DFT results

When CGaNb2 MAX phase in P63/mmc is calculated with SevenNet-0 (machine-learned potential), the energy of formation is -0.55 eV per atom.